Compound & Case & Method & Remark & Result \\
\hline
CH3CH* fragmentation step giving CH3* + CH* on an Co(0001) slab & - & rev-vdW-DF2 & not checked against measurements & ΔE of reaction with adsorbates at infinite separation -0.15 eV \\
the reaction CH2NHC* → CHNHC* + H* on Ru(10-11) & - & rev-vdW-DF2 & not checked against measurements & ΔE of reaction with adsorbates at infinite separation -0.29 eV \\
H-covered 4H-SiC(000-1) with bilayer steps & reaction Cl(g) + H* → HCl(g) (abstraction by a radical) at a surface Si atom at a step's edge, 2.62 nm² cell & r2SCAN+rVV10 & not checked against measurements; a carrier lies partly on the slab's underside & reaction energy after desorption of the gaseous product, relative to the separated reactants -0.71 eV \\
BH* dissociation to B* and H* on the W(110) surface & - & rev-vdW-DF2 & not checked against measurements & ΔE of reaction with adsorbates at infinite separation 0.01 eV \\
a-Ta2O5 with an OH site density of 4.7 sites/nm² & reaction O-H* + Ru(EtCp)2 → O-Ru(EtCp)* + EtCpH (Ru(EtCp)2 = bis(ethylcyclopentadienyl)ruthenium) at a full inhibitor layer of acetic acid (bound by AcOH + OH* → C2H3O2* + H2O; 3.9 per nm²), less one molecule per cell,, 1.27 nm² supercell & r2SCAN+rVV10 & not checked against measurements; one patch of a glass that a learned potential made; other bonds change too; the slab has a lower form & reaction energy from the separated reactants to the adsorbed products 0.12 eV; overall energy change of reaction from isolated reactants to isolated products 1.39 eV \\
bare Cu(111) slab & reaction HfCl4 → HfCl3* + Cl* at a full inhibitor layer of hexanethiol (bound by HexSH → C6H13S* + ½ H2; 6.1 per nm²), 1.48 nm² supercell & rev-vdW-DF2//r2SCAN+rVV10 & not checked against measurements; a product has no bond to the surface, and might desorb; includes a rearrangement of the surface; the inhibitors move aside, over an unknown barrier & reaction energy from the separated reactants to the adsorbed products 0.56 eV \\
amorphous WO3 with 4.1 OH per nm² (a model of tungsten's native oxide), carrying the product of Mo(CO)6 → Mo(CO)5* + CO & reaction Mo(CO)5* + H2 → Mo(CO)4(H2)* + CO, 1.46 nm² supercell & rev-vdW-DF2//r2SCAN+rVV10 & not checked against measurements; one patch of a glass that a learned potential made; the precursor's own reaction is doubtful; the reference surface relaxed to a lower form & reaction energy from the separated reactants to the adsorbed products 0.82 eV; overall energy change of reaction from isolated reactants to isolated products 1.02 eV; E_des of the gaseous product 0.20 eV \\
HCN* → CH* + N* on Ir(111) precovered with 5.8 × 10¹⁴ CH cm⁻² & surface cell area 1.03 nm² & optB88-vdW//rev-vdW-DF2 & not checked against measurements & ΔE of reaction with adsorbates at infinite separation -0.34 eV \\